An atomically thin sheet of AgNCO [P2_1/m] (1 ML) was studied in r2SCAN+D3(BJ), where its calculated band gap equals 3.22 eV.